At the GGA-PBEsol level, rhombohedral SnZn3CdO6 (R3m, no. 160) shows a V/N of 12.6 Å³ per atom.